* BeZn₄S₅ (space group No. 119): r2SCAN ion-clamped dielectric constant (r²SCAN) 5.34
* ZnCdHg₂S₄ (space group No. 121): r2SCAN ion-clamped dielectric constant (r²SCAN) 7.24
* ordered Mg₀.₆Hg₀.₄Se (space group No. 5): r2SCAN ion-clamped dielectric constant (r²SCAN) 5.94
* Sr3Si2As4 (space group C2/c): r2SCAN ion-clamped dielectric constant (r²SCAN) 8.35
* GeSb2S4 (space group R3m): r2SCAN ion-clamped dielectric constant (r²SCAN) 19.23
* InSe₃ (space group No. 1): r2SCAN ion-clamped dielectric constant (r²SCAN) 7.16
* Cd₂P₂O₇ (space group No. 2): r2SCAN ion-clamped dielectric constant (r²SCAN) 3.10
* Al₂Mg₃Se₆ (space group No. 166): r2SCAN ion-clamped dielectric constant (r²SCAN) 5.44
* α-Zn2V2O7 (space group C2/c): r2SCAN ion-clamped dielectric constant (r²SCAN) 4.15
* GaLa₂N₃ (space group No. 15): r2SCAN ion-clamped dielectric constant (r²SCAN) 7.66
* GaAsF₆ (space group No. 148): r2SCAN ion-clamped dielectric constant (r²SCAN) 2.58
* HfC₂N₄ (space group No. 60): r2SCAN ion-clamped dielectric constant (r²SCAN) 4.30